Simulation summary

r2SCAN gives ordered Hf0.5Ti0.5GeO4 (Imm2) (+1.5% equibiaxial strain in (001)) a total energy per atom referenced to zero strain of 5.120 meV/atom and a mean biaxial stress (tension positive) of 5.337 GPa.